DFT results

We ran r2SCAN+D3(BJ)-ATM+SOC on the (11-20) surface of TiIrPt in P63/mmc (8.7 Å film) and found that its density of states within about 0.2 eV of the Fermi energy is 0.614 states/eV per atom.
We ran r2SCAN meta-GGA on Co₂Ru₄Ni₆Cu₃ in C2/m (remark: doubtful: it includes the strain energy of another functional's geometry) and found that its excess enthalpy over a mechanical mixture of P3̄m1 Co₂Ni₂Cu and P3̄m1 Ru₂Ni₂Cu is 26.14 meV atom⁻¹.
When In₈P₇As in Pmmm is calculated with r2SCAN meta-GGA, the density of states within about 0.4 eV of the Fermi energy is 0.427 states/eV per atom.
We ran HSE06 hybrid DFT on Mn substituting for Cu in MoCuAl4 in P4/mmm (1 in 4) (remark: doubtful) and found that its substitution energy is 1.4 eV.
We ran SevenNet-l3i5 (machine-learned potential) on Hf₃ZrMo₄Si₄ in Pm and found that its shear modulus (VRH average) is 56.92 GPa, its E_VRH is 152.9 GPa, its Γ-point frequency of the computational cell's topmost phonon branch is 373.9 1/cm, its excess enthalpy over a mechanical mixture of Pnma HfMoSi and Pnma ZrMoSi is 0.165 meV atom⁻¹, its Poisson's ratio from the Hill-averaged bulk and shear moduli is 0.343 and its longitudinal wave velocity of the polycrystalline aggregate is 5.072 km/s.
We ran GGA-PBEsol on Al substituting for Co (next to 6 Co and 6 Fe) in Fe2Co5Pt in R3m (20% Al) and found that its density of states within about 0.4 eV of the Fermi energy is 1.112 states/eV per atom, its spin polarisation near the Fermi level is -33.68 %, its total spin magnetic moment of the cell is 9.657 Bohr magnetons and its max. atomic spin moment ms is 1.768 Bohr magnetons.
We ran GGA-PBEsol on a (010) slab of MgGa₅ in C2/m (thickness t = 8.0 Å) and found that its density of states within about 0.2 eV of the Fermi energy is 0.392 states/eV per atom.
When a neutral Nb vacancy in TiNbCo6 in Fm-3m (32-atom cell) is calculated with GGA-PBEsol, the density of states within about 0.4 eV of the Fermi energy is 1.228 states/eV per atom, the spin polarisation near the Fermi level is -44.98 %, the total spin magnetic moment of the cell is 21.15 Bohr magnetons and the max. atomic spin moment ms is 1.224 Bohr magnetons.
We ran r2SCAN meta-GGA on a (010) slab of SnSi₂Ge₃ in Cmc2₁ (H-terminated 10.5 Å slab) and found that its nucleus-to-nucleus film thickness excluding hydrogen atoms is 8.196 Å and its closest contact distance among atoms other than hydrogen is 2.374 Å.
We ran HSE06 hybrid DFT on Ni_{Pd} in Sc₂Pd₂Ag in P4/mbm (sublattice concentration 1/12) and found that its density of states within about 0.4 eV of the Fermi energy is 0.544 states/eV per atom.
When a (112̄0) slab of Ta₂VO₆ in P3̄1m (thickness t = 5.2 Å) is calculated with GGA-PBEsol, the max. atomic spin moment ms is 1.446 Bohr magnetons.
We ran MACE-MPA-0 (machine-learned potential) on GeSiO₄ in P4̄2₁m and found that its V/N is 9 Å³/atom.
When BaCuSF in P4/nmm is calculated with N12-SX, the theoretical energy gap is 2.8 eV. Experiment gives BaCuSF (P4/nmm) a band gap of 3.2 eV (P4/nmm, 298 K, bulk, undoped).
When NpSi in Cmcm is calculated with HSE06 hybrid DFT, the density of states within about 0.2 eV of the Fermi energy is 1.005 states/eV per atom.
We ran HSE06 hybrid DFT on CsHPtF₆ in C2 and found that its theoretical maximum bandgap in the neighbourhood of the Fermi energy is 4.502 eV and its theoretical ε(lowest unoccupied) − ε(highest occupied) is 4.502 eV.
We ran HSE06 hybrid DFT on Sb_{Ir} in L10 VIr in P4/mmm (sublattice concentration 1/16) and found that its substitution energy is 0.3 eV.
When Sc4Bi4TeSe3 in I4mm is calculated with HSE06 hybrid DFT, the theoretical energy gap is 0.0 eV.
We ran DFT-LDA on RbSrSb in P4/nmm and found that its theoretical minimum direct band gap is 1.027 eV.
When C_{O} in beta-PbO₂ (dopant: C, 12.5%) is calculated with HSE06 hybrid DFT, the theoretical ε(lowest unoccupied) − ε(highest occupied) is 0.000 eV.
We ran GGA-PBEsol on Au_{Ge} in MnCo₂Ge in Fm3̄m (sublattice concentration 1/8) and found that its substitution energy is 1.7 eV.
When neutral Bᵢ in Ti₂Ni₉Sb in P4/mmm (simulation box of 48 atoms) is calculated with DFT-LDA, the density of states within about 0.4 eV of the Fermi energy is 0.503 states/eV per atom.
We ran r2SCAN meta-GGA on Co_{Pt} (site 1 of 3) in Sr₂Pt₄Zn₃Ga in C222 (sublattice concentration 1/12) and found that its substitution energy is 2.4 eV.
We ran GGA-PBEsol on Ti4Pd4Au3 in I4/mmm and found that its density of states within about 0.4 eV of the Fermi energy is 0.713 states/eV per atom.
When neutral Va_{Ir} in rutile-type IrO₂ (in the iridium-rich limit, using a cell of 24 atoms) is calculated with PET-MAD-S 1.6 (machine-learned potential), the energy of formation is 3.9 eV.
We ran HSE06 hybrid DFT on Ag₂SiSTe₂ in Cmc2₁ and found that its calculated density is 5.419 g/cc, its avg. NN distance rNN is 2.431 Å, its a-axis length is 13.25 Å, its lattice parameter b is 7.427 Å, its c-axis lattice parameter is 6.614 Å and its mean separation ⟨d⟩ between sulfur and its 4 closest neighbors is 2.439 Å.
We ran r2SCAN meta-GGA on Al₃GaGe₄O₁₄ in P1 (remark: doubtful) and found that its hole conductivity effective mass (directional harmonic mean) is 4.901 m₀.
When Cs₃GeF₇ in P4/mbm is calculated with HISS, the theoretical maximum bandgap in the neighbourhood of the Fermi energy is 8.024 eV and the theoretical ε(lowest unoccupied) − ε(highest occupied) is 8.024 eV.
We ran r2SCAN meta-GGA on TmSeO₃Cl in Pnma and found that its V/N is 18 Å³/atom.
We ran PET-OMat-S+D3(BJ) (machine-learned potential) on Sc2TiVO6 in R3 (remark: not the ground state) and found that its B0 is 174 GPa.
When Cu substituting for Ni (site 3 of 3) in NbNi7 in P-6m2 (1 in 21) is calculated with r2SCAN meta-GGA, the a-axis length is 5.049 Å, the c-axis lattice parameter is 4.094 Å, the ⟨d⟩ from the doped site to its 12 NNs is 2.533 Å and the atomic volume change ΔΩ/Ω0 is 0.423 %.
We ran r2SCAN+rVV10 on a neutral C vacancy in Co2HfCSi in Cmcm (30-atom cell) and found that its density of states within about 0.4 eV of the Fermi energy is 0.639 states/eV per atom.
When MgYGe in I4/mmm is calculated with GGA-PBEsol, the density of states within about 0.2 eV of the Fermi energy is 0.346 states/eV per atom, the shear modulus (VRH average) is 54.19 GPa, the E_VRH is 129.6 GPa, the elastic modulus C11 is 134.0 GPa, the elastic modulus C12 is 58.67 GPa and the elastic modulus C13 is 22.94 GPa.